Calculated properties

[Hg(NO3)(OH)(H2O)2](aq), distorted seesaw, singlet, ligand bound by 1 O; ligand, in any protonation state: nitrate by B3LYP-D4/C-PCM with no outer waters -> bond length from Hg to the ligand's O 2.128 Å, bond length from Hg to hydroxide 2.024 Å, shortest bond length from Hg to water 2.649 Å, longest bond length from Hg to water 2.660 Å